{"compound": "amorphous ZrO2", "system": "substitutional Se on the Zr site (Se(Zr)), mean of the individual site values", "method": "hybrid DFT (HSE06)", "remark": "this method missed its lab check; a learned potential made the glass", "vertical charge transition level above the VBM, charge +2 to +1 [eV]": 4.26, "vertical (Franck–Condon) +2 → +1 transition level below the CBM [eV]": 0.97, "vertical charge transition level above the VBM, charge +1 to +2 [eV]": -0.19, "vertical (Franck–Condon) +1 → +2 transition level below the CBM [eV]": 5.38, "vertical charge transition level above the VBM, charge +1 to 0 [eV]": 2.44, "vertical (Franck–Condon) +1 → 0 transition level below the CBM [eV]": 2.77}
{"compound": "amorphous HfSiO4", "system": "interstitial Cl, mean over sites", "method": "hybrid DFT (HSE06)", "remark": "this method missed its lab check; a learned potential made the glass; only 1 of 6 sites gave a value", "vertical charge transition level above the VBM, charge 0 to +1 [eV]": -0.52, "vertical (Franck–Condon) 0 → +1 transition level below the CBM [eV]": 6.45}
{"compound": "amorphous Si2N2O", "system": "interstitial C, mean over sites", "method": "hybrid DFT (HSE06)", "remark": "this method missed its lab check in oxides; a learned potential made the glass; often inside a band", "vertical charge transition level above the VBM, charge -1 to -2 [eV]": 4.99, "vertical (Franck–Condon) -1 → -2 transition level below the CBM [eV]": -0.31}
{"compound": "amorphous InGaZnO4", "system": "substitutional Ir on the Ga site (Ir(Ga)), mean of the individual site values", "method": "hybrid DFT (HSE06)", "remark": "this method missed its lab check; a learned potential made the glass", "vertical charge transition level above the VBM, charge -1 to 0 [eV]": 1.78, "vertical (Franck–Condon) -1 → 0 transition level below the CBM [eV]": 0.89, "vertical charge transition level above the VBM, charge -2 to -1 [eV]": 2.17, "vertical (Franck–Condon) -2 → -1 transition level below the CBM [eV]": 0.52}
{"compound": "amorphous Si4N2O5", "system": "substitutional Mo on the Si site (Mo(Si)), mean of the individual site values", "method": "hybrid DFT (HSE06)", "remark": "this method missed its lab check in oxides; a learned potential made the glass; HSE06 spreads holes too much in silica", "vertical charge transition level above the VBM, charge 0 to -1 [eV]": 5.00, "vertical (Franck–Condon) 0 → -1 transition level below the CBM [eV]": 0.45, "vertical charge transition level above the VBM, charge -1 to 0 [eV]": 2.32, "vertical (Franck–Condon) -1 → 0 transition level below the CBM [eV]": 3.14}
{"compound": "amorphous SnO2", "system": "O vacancy, mean over sites", "method": "hybrid DFT (HSE06)", "remark": "this method missed its lab check; a learned potential made the glass", "vertical charge transition level above the VBM, charge 0 to +1 [eV]": 0.94, "vertical (Franck–Condon) 0 → +1 transition level below the CBM [eV]": 1.36}
{"compound": "amorphous La2Si2O7", "system": "substitutional Ca on the La site (Ca(La)), mean of the individual site values", "method": "hybrid DFT (HSE06)", "remark": "this method missed its lab check; a learned potential made the glass; only 3 of 6 sites gave a value", "vertical charge transition level above the VBM, charge 0 to -1 [eV]": 3.28, "vertical (Franck–Condon) 0 → -1 transition level below the CBM [eV]": 2.46}
{"compound": "amorphous Al2O3", "system": "substitutional Li on the Al site (Li(Al)), mean of the individual site values", "method": "hybrid DFT (HSE06)", "remark": "this method missed its lab check; a learned potential made the glass; only 1 of 6 sites gave a value", "vertical charge transition level above the VBM, charge 0 to -1 [eV]": 2.65, "vertical (Franck–Condon) 0 → -1 transition level below the CBM [eV]": 2.79}
{"compound": "amorphous Zr2Al2O7", "system": "Pt on Al's site, mean over sites", "method": "hybrid DFT (HSE06)", "remark": "this method missed its lab check; a learned potential made the glass", "vertical charge transition level above the VBM, charge -1 to 0 [eV]": 0.72, "vertical (Franck–Condon) -1 → 0 transition level below the CBM [eV]": 4.55, "vertical charge transition level above the VBM, charge -2 to -1 [eV]": 2.02, "vertical (Franck–Condon) -2 → -1 transition level below the CBM [eV]": 3.25, "vertical charge transition level above the VBM, charge -2 to -3 [eV]": 5.16, "vertical (Franck–Condon) -2 → -3 transition level below the CBM [eV]": 0.11}
{"compound": "amorphous Hf2Si2N2O5", "system": "Cl interstitial (Cl(i)), mean of the individual site values", "method": "hybrid DFT (HSE06)", "remark": "this method missed its lab check in oxides; a learned potential made the glass", "vertical charge transition level above the VBM, charge 0 to -1 [eV]": 2.67, "vertical (Franck–Condon) 0 → -1 transition level below the CBM [eV]": 1.68}
{"compound": "amorphous Al2HfO5", "system": "substitutional Mo on the Al site (Mo(Al)), mean of the individual site values", "method": "hybrid DFT (HSE06)", "remark": "this method missed its lab check; a learned potential made the glass", "vertical charge transition level above the VBM, charge +1 to +2 [eV]": 1.03, "vertical (Franck–Condon) +1 → +2 transition level below the CBM [eV]": 4.70, "vertical charge transition level above the VBM, charge +1 to 0 [eV]": 4.81, "vertical (Franck–Condon) +1 → 0 transition level below the CBM [eV]": 0.92, "vertical charge transition level above the VBM, charge 0 to +1 [eV]": 1.91, "vertical (Franck–Condon) 0 → +1 transition level below the CBM [eV]": 3.82}
{"compound": "amorphous In2O3", "system": "N interstitial (N(i)), mean of the individual site values", "method": "hybrid DFT (HSE06)", "remark": "this method missed its lab check; a learned potential made the glass; often inside a band", "vertical charge transition level above the VBM, charge -2 to -3 [eV]": 3.31, "vertical (Franck–Condon) -2 → -3 transition level below the CBM [eV]": -1.24}
{"compound": "amorphous Y2O3", "system": "substitutional Cl on the O site (Cl(O)), mean of the individual site values", "method": "hybrid DFT (HSE06)", "remark": "this method missed its lab check; a learned potential made the glass; only 1 of 6 sites gave a value", "vertical charge transition level above the VBM, charge -1 to 0 [eV]": 3.81, "vertical (Franck–Condon) -1 → 0 transition level below the CBM [eV]": 1.29}
{"compound": "amorphous AlN", "system": "substitutional Fe on the Al site (Fe(Al)), mean of the individual site values", "method": "hybrid DFT (HSE06)", "remark": "this method missed its lab check in oxides; a learned potential made the glass; only 2 of 6 sites gave a value", "vertical charge transition level above the VBM, charge -1 to -2 [eV]": 4.26, "vertical (Franck–Condon) -1 → -2 transition level below the CBM [eV]": -0.74}
{"compound": "amorphous SiO2", "system": "N interstitial (N(i)), mean of the individual site values", "method": "hybrid DFT (HSE06)", "remark": "this method missed its lab check; a learned potential made the glass; HSE06 spreads holes too much in silica", "vertical charge transition level above the VBM, charge -1 to 0 [eV]": 2.48, "vertical (Franck–Condon) -1 → 0 transition level below the CBM [eV]": 5.01, "vertical charge transition level above the VBM, charge -2 to -1 [eV]": 3.18, "vertical (Franck–Condon) -2 → -1 transition level below the CBM [eV]": 4.32}
{"compound": "amorphous HfO2", "system": "Pt interstitial (Pt(i)), mean of the individual site values", "method": "hybrid DFT (HSE06)", "remark": "this method missed its lab check; a learned potential made the glass; often inside a band", "vertical charge transition level above the VBM, charge +3 to +4 [eV]": -0.37, "vertical (Franck–Condon) +3 → +4 transition level below the CBM [eV]": 5.99, "vertical charge transition level above the VBM, charge +2 to +3 [eV]": -0.09, "vertical (Franck–Condon) +2 → +3 transition level below the CBM [eV]": 5.71}